- Ca₂RuGa₃ (P6₃/mmc), (101̄0) slab, 4.7 Å film: PBEsol DOS within ~0.2 eV of EF 0.756 states/eV per atom